compound; system; theory; remark; result
Rh(211) with adsorbed SiOC(CH3)(CHC(CH3)(O)); -; RPBE//rev-vdW-DF2; the same calculation in rev-vdW-DF2 missed its lab check; ΔE_form (ref. CH4(g), H2O(g), SiH4(g), H2(g)) 3.64 eV
O_i defect in amorphous Ga-Zn oxide, cation ratio Ga:Zn = 1:5; EF = Ec, μ = ½E(O2), O_a–O_b peroxo species when q = 0, r(O_a–Ga) = 1.94 Å, r(O_a–Zn) = 2.05, 2.23 Å, r(O_b–Zn) = 1.97, 2.14 Å; HSE06 (relaxed in HSE06); "a learned potential made the glass; not checked against measurements, and a related check on crystals missed; one site in one model"; "formation energy in charge state 0 0.92 eV; formation energy in charge state -2 -1.34 eV"
CH2C(C)C(C)CH2/Ru(10-15); -; RPBE//rev-vdW-DF2; the same calculation in rev-vdW-DF2 missed its lab check; formation energy relative to CH4(g) and H2(g) 7.07 eV
Ru(C2H4)F4 adsorbed on the Al-terminated RuAl(100) surface; -; optB88-vdW//rev-vdW-DF2; the same calculation in rev-vdW-DF2 missed its lab check; E_f (vs. Ru(s), CH4(g), HF(g), H2(g)) -3.80 eV
COH/Mo(110); -; rev-vdW-DF2; this method missed its lab check; formation energy w.r.t. CH4(g) + H2O(g) + H2(g) 0.91 eV
SiH3SiH2SiH2 adsorbed on the Si-terminated NiSi2(111) surface; -; RPBE//rev-vdW-DF2; "the same calculation in rev-vdW-DF2 missed its lab check; some starts fell apart, so it may be short-lived"; formation energy relative to SiH4(g) and H2(g) 0.06 eV
SiFCH3 adsorbed on the Si-terminated NbSi2(10-12) surface; -; optB88-vdW//rev-vdW-DF2; the same calculation in rev-vdW-DF2 missed its lab check; ΔE_form (ref. CH4(g), SiH4(g), HF(g), H2(g)) -1.51 eV
Ta(N(CH3)2)2(NH2) adsorbed on N-terminated ε-TaN(10-11); -; r2SCAN+rVV10//rev-vdW-DF2; the same calculation in rev-vdW-DF2 missed its lab check; E_f (vs. Ta(s), CH4(g), NH3(g), H2(g)) -0.10 eV
interstitial F in amorphous InGaZnO4 of low density (5.24 g/cm³); at a site where it rests at charge -1 as a fluoride ion, with F bonded to Zn at 1.96 Å, In at 2.17 Å, Fermi level at the conduction band minimum, against ½F2; HISS; "a learned potential made the glass; not checked against measurements; one site in one model"; formation energy in charge state -1 -3.95 eV
CHC on Al-terminated θ-CuAl2(001) with 13.7 preadsorbed O atoms per nm²; in-plane cell area 1.46 nm²; r2SCAN+rVV10//rev-vdW-DF2; "the same calculation in rev-vdW-DF2 missed its lab check on clean surfaces; the surface itself rearranges; the layer rearranges into a lower form than its reference; the layer has a lower arrangement that the search missed; may include a further rebuilding of the surface"; "formation energy relative to CH4(g) and H2(g) 3.60 eV; change in adsorption energy relative to the clean surface (positive = weaker binding) -0.04 eV"
In_Al near the a-Al2O3/a-InGaZn4O7 interface; 0.9 Å into the amorphous Al2O3 from interface 1, at a site bonded to 4 O, Fermi level at the VBM of amorphous InGaZn4O7, against tetragonal In and fcc Al; HSE; "one site in one model; not converged with the cell's size; a hybrid's energy for a metal is a doubtful reference; not checked against measurements"; defect formation energy in charge state +1 4.05 eV
C2H5 adsorbed on Ru/Si-terminated CsCl-type RuSi(110); -; rev-vdW-DF2; this method missed its lab check; formation energy relative to CH4(g) and H2(g) 1.23 eV
Ir* on Ir(111) in the presence of 3.9 preadsorbed I* per nm²; in-plane cell area 1.03 nm²; r2SCAN+rVV10//rev-vdW-DF2; the same calculation in rev-vdW-DF2 missed its lab check on clean surfaces; "ΔEf (reference: Ir(s)) 1.73 eV; change in adsorption energy relative to the clean surface (positive = weaker binding) -0.20 eV"
CH adsorbed on the Al-terminated Al3Ta(110) surface; -; optB88-vdW//rev-vdW-DF2; the same calculation in rev-vdW-DF2 missed its lab check; formation energy relative to CH4(g) and H2(g) 1.36 eV
H interstitial close to the Si(110)/SiO2 interface; 0.0 Å into the Si from interface 2, bonded to 1 O at charge +1, bonded to 1 Si at charge -1, Fermi level at the VBM of Si, against H2 molecules; HISS; "one site in one model; its depth differs with its charge; not checked against measurements"; defect formation energy in charge state +1 0.19 eV
amorphous indium gallium zinc oxide (In:Ga:Zn = 1:2:1 in atomic ratio) with interstitial oxygen; at a site where it rests at charge 0 as a peroxide ion, with O bonded to Ga at 1.89 Å, Zn at 2.09 Å, and O bonded to Zn at 2.03 Å, In at 2.16 Å, Fermi level at the conduction band minimum, against ½O2; r²SCAN; "a learned potential made the glass; not checked against measurements, and a related check on crystals missed; a single hole may be bound too weakly; one site in one model; a lower form of another sort isn't counted"; formation energy in charge state -1 0.28 eV
Ti(CH3CH(CH3)O)2 adsorbed on Al-terminated γ-TiAl(110); -; r2SCAN+rVV10//rev-vdW-DF2; "the same calculation in rev-vdW-DF2 missed its lab check; the energy of spin polarization is rev-vdW-DF2's; the slab's lower magnetic state isn't used"; E_f (vs. Ti(s), CH4(g), H2O(g), H2(g)) 0.63 eV
self-trapped holes (a peroxide at charge +2) in amorphous Ga-Zn oxide (Ga:Zn = 1:1); on atoms within a few Å of an O site at the top of the valence band, originally bonded to Zn at 1.86 Å, Ga at 1.97 Å, Zn at 2.01 Å, Zn at 2.01 Å, Fermi level at the conduction band minimum, against the perfect film; r²SCAN; "a learned potential made the glass; not checked against measurements, and a related check on crystals missed; a single hole may be bound too weakly; one site in one model; the holes would rather be in the valence band"; formation energy in charge state +1 1.42 eV
Co/Si-terminated CoSi2(110) with adsorbed SiCl2CH2CHCH2; -; RPBE//rev-vdW-DF2; the same calculation in rev-vdW-DF2 missed its lab check; ΔE_form (ref. CH4(g), SiH4(g), HCl(g), H2(g)) 1.12 eV
amorphous indium gallium zinc oxide (In:Ga:Zn = 3:1:1 in atomic ratio) with interstitial oxygen; at a site where it rests at charge 0 as a peroxide ion, with O bonded to Zn at 1.96 Å, In at 2.22 Å, In at 2.26 Å, and O bonded to Ga at 2.03 Å, Zn at 2.05 Å, In at 2.59 Å, Fermi level at the conduction band minimum, against ½O2; HSE06 (relaxed in HSE06); "a learned potential made the glass; not checked against measurements, and a related check on crystals missed; one site in one model"; "formation energy in charge state 0 0.96 eV; formation energy in charge state -2 -0.81 eV"
SiOH adsorbed on Si-terminated Mo3Si(110); -; RPBE//rev-vdW-DF2; the same calculation in rev-vdW-DF2 missed its lab check; formation energy w.r.t. H2O(g) + SiH4(g) + H2(g) -0.92 eV
adsorbed C2H5 on the Si termination of C49-TiSi2(021) (indexed with a < c < b); -; optB88-vdW//rev-vdW-DF2; the same calculation in rev-vdW-DF2 missed its lab check; formation energy relative to CH4(g) and H2(g) 0.39 eV
MoCl2 adsorbed on Mo/Si-terminated tetragonal MoSi2(110); -; rev-vdW-DF2; this method missed its lab check; reaction energy of formation from solid molybdenum, gaseous HCl and gaseous H2 -2.27 eV
O_i defect in amorphous In-Zn oxide, cation ratio In:Zn = 1:3; at a site where it rests at charge 0 as a peroxide ion, with O bonded to Zn at 1.94 Å, Zn at 2.08 Å, Zn at 2.15 Å, and O bonded to Zn at 1.99 Å, Zn at 2.14 Å, Zn at 2.29 Å, Fermi level at the conduction band minimum, against ½O2; HSE; "a learned potential made the glass; not checked against measurements, and a related check on crystals missed; a single hole may be bound too weakly; one site in one model; includes a lasting rearrangement of the glass; a lower form of another sort isn't counted"; formation energy in charge state -1 1.06 eV